DFT results

compound; symmetry; case; method; remark; result
amorphous InGaO_x (In/Ga = 2/1); -; "Ga atom (bonded to 4 O; 3.79 Å from the defect) at interstitial H (charge -1; as a hydroxyl; nearest metals Ga at 2.4 Å, In at 2.7 Å, In at 2.8 Å, In at 2.8 Å and In at 3.2 Å)"; HSE06 on r²SCAN geometries; "such values missed their lab check; a learned potential made the glass; it may ionize in a larger cell; metals trap two of the electrons, and in HSE06 such forms are almost never as stable as charge +1"; C_Q (e²qQ/h) of ⁷¹Ga 18.7 MHz
wz-GaN with a cation-site Y concentration of 8.33%; -; (0001) layer under equibiaxial strain of -3%, one Ga44Y4N48 special quasi-random cell, domain-wall-free polarity inversion through the h-BN-like layered structure; DFT (LDA); -; Ps = ΔP/2 along the c axis 143.7 μC cm⁻²
otherwise bare Si(001)-(2×1) strained −1.5% in plane; -; "reaction SiH2Cl* → SiH2* + Cl* (decomposition of an adsorbed fragment; the group's Cl moves to a surface Si atom that is three or more bonds from its site, and its Si atom bonds to a surface Si atom that is two bonds from its site) at the two atoms of one dimer (Si-SiH2Cl and Si-Cl), periodic surface cell, 2.29 nm²"; RPBE//r²SCAN+rVV10; "r2SCAN+rVV10 missed its lab check on barriers; a state with two lone dangling bonds may have a lower, spin-polarized form"; "ΔE‡ 0.77 eV; reverse barrier height Eb,rev 1.01 eV"
ψ-In2Au3; -; r²SCAN geometry; DFT (PBEsol); the lattice has imaginary phonons at 295 K in one or more functionals; "a-axis ρ₀λ figure of merit in the constant-mean-free-path approximation 11.7 ×10⁻¹⁶ Ω m²; ρλ along the c axis at constant λ 14.1 ×10⁻¹⁶ Ω m²; ρλ (constant λ, from direction-averaged σ) 12.4 ×10⁻¹⁶ Ω m²"
gas-phase silyl group transfer between MoF6 and Si2H6 producing Mo(SiH3)F5 and SiH3F; -; -; CCSD(T)//ωB97X-D3(BJ); "not checked against measurements; its basis overbinds saddles with such heavy atoms, so the barrier is probably too low"; enthalpy of activation at 298 K (singlet pathway, from separated reactants) 166.7 kJ mol⁻¹
slab model of the tetragonal HfO2 (110) surface (P42/nmc, free-standing, 6 cation layers); -; indexed to lattice parameters 3.6, 3.6 and 5.2 Å, peroxo groups on both faces, from 1 added O per 26 Å² cell on each; LDA on r²SCAN+rVV10 geometries; "not checked against measurements; it may have no barrier to the lower form; the bare film was held to its symmetry; only metastable"; chemisorption energy per O from O2 as a peroxo species on the bare film (negative when favoured) -0.572 eV
a free-standing (001) film of 6 cation layers cut from polar orthorhombic (Pca21) HfO2; -; polar axis c, 1×2 cell, with 2 × (OH⁻ added on the positive face and H⁺ added on the negative face), doped with 2 Sm for Hf and 1 O vacancy per 52 Å² cell, dopants in the outermost cation layer at the polarization's positive face; r²SCAN+rVV10; "not checked against measurements; includes a lasting rearrangement of the host"; solution energy (taking up bixbyite Sm2O3 and giving off monoclinic HfO2) -0.571 eV per Sm
Rh; Fm-3m; free-standing 1.1 nm thick (111) film, 5 atomic layers, with 8 Cl atoms/nm² adsorbed in an ordered layer on the top face, 300 K, current along [10-1]; DFT (r2SCAN); "not checked against measurements; the adsorbed atoms are so close that they probably repel and overlap"; "Sharvin conductance per unit width with EF shifted by -0.2 eV 23.0 G₀/nm; Sharvin conductance per unit width with EF shifted by -0.1 eV 22.2 G₀/nm; Sharvin conductance per unit width with EF shifted by +0.1 eV 20.6 G₀/nm; Sharvin conductance per unit width with EF shifted by +0.2 eV 20.6 G₀/nm"
wurtzite GaN; P63mc; Fe on Ga's site, charge -1, spin 2, about Cs symmetry, nucleus: Ga with 4 N at 1.92 to 1.96 Å, 3.15 Å from the atom with the most spin; DD-PBE0 on HSE06 geometries; -; "CQ(⁶⁹Ga) -9.97 MHz; local spin population from Voronoi analysis 0.007 electrons"
corundum (Al2O3); -; Al vacancy complexed with H at an interstitial site, charge -1, spin 1/2, about C1 symmetry, nucleus: O with 3 Al at 1.87 to 1.94 Å, with the most spin; hybrid DFT (HSE06); -; Np↑ − Np↓ in the atom's PAW sphere 0.633 electrons
aqueous equilibrium [Al(SO4)(H2O)5]⁺ + SO4²⁻ ⇌ [Al(SO4)2(H2O)4]⁻ + H2O; -; ligand, in any protonation state: sulfate; PBE0-D3(BJ)/SMD//B3LYP-D4 with 12 explicit outer waters; "the same calculation in ωB97M-V/SMD missed its lab check; the method's mean absolute error on like measurements is 2.2 log units"; decadic logarithm of the complexation constant at 25 °C 2.8
SiHBr(ads) → SiBr(ads) + H(ads) on Si-terminated tetragonal MoSi2(112); -; -; harmonic transition-state theory on RPBE//rev-vdW-DF2; "the surface itself rearranges; the barrier may be too low, as DFT didn't follow the whole path"; log10 of the reverse rate coefficient in s⁻¹ per surface site at 300 °C, for unit coverages of the reacting species 5.8
amorphous InGaO_x (In/Ga = 1/1); -; "O atom (bonded to 2 In and 2 Ga; 3.55 Å from the defect) at interstitial H (charge +1; as a hydroxyl; nearest metals In at 2.6 Å, In at 2.7 Å, Ga at 2.8 Å, In at 2.8 Å and Ga at 2.9 Å)"; DFT (r2SCAN); "such values missed their lab check; a learned potential made the glass"; "nuclear quadrupole coupling constant C_Q of ¹⁷O 3.02 MHz; asymmetry parameter η of the electric field gradient tensor 0.89"
methyl-terminated amorphous SiO2 with residual OH (2.8 Si-CH3 and 1.4 OH per nm²), a model of SiOCH; -; "pentakis(dimethylamido)tantalum adsorbed on a full inhibitor layer of acetic acid (bound by AcOH + OH* → C2H3O2* + H2O; 0.7 per nm²), in-plane cell area 1.45 nm², pressure of the gas 10 Pa"; transition-state theory on optB88-vdW//r²SCAN+rVV10; "not checked against measurements; one patch of a glass that a learned potential made; the slab may have a lower form; with estimated vibrations"; base-10 logarithm of the equilibrium fractional coverage of the intact adsorbate at 250 °C, without reactions -7.7
gas-phase reaction BiEt2 → BiEt + Et; -; -; a collision-limit estimate on r²SCAN-D4//PBE0-D3(BJ); not checked against measurements; "upper-bound log10 k(p→∞) at 200 °C, with k in s⁻¹ 4.6; upper-bound log10 k(p→∞) at 300 °C, with k in s⁻¹ 7.2; upper-bound log10 k(p→∞) at 400 °C, with k in s⁻¹ 9.0"
surface reaction Ir(CH2CHCH2)3* + O* ⟶ Ir(CH2CHCH2)2* + CH2CH(CH2)O* on the Ir(111) slab; -; -; optB88-vdW//rev-vdW-DF2; "the same calculation in rev-vdW-DF2 missed its lab check; only an estimate, as no saddle converged"; transition-state energy relative to the separately adsorbed reactants 0.51 eV